K₂CuVS₄(100) (Fddd), film 6.7 angstroms in thickness by HSE06 => largest spin moment on one atom 2.051 μB